Computed values

rev-vdW-DF2 gives Ti incorporated at one Ru lattice site in the surface plane of RuAl(110) with mixed Al–Ru termination a height h of Ti above the top atoms of the bare surface of -0.19 Å, a shift of Ti from its lattice site of 0.17 Å, a Ti–Ru NN distance of 2.59 Å, a Ti–Al NN distance of 2.65 Å, a Bader charge on Ti of 1.05 e and a largest atomic displacement in the host lattice of 0.28 Å.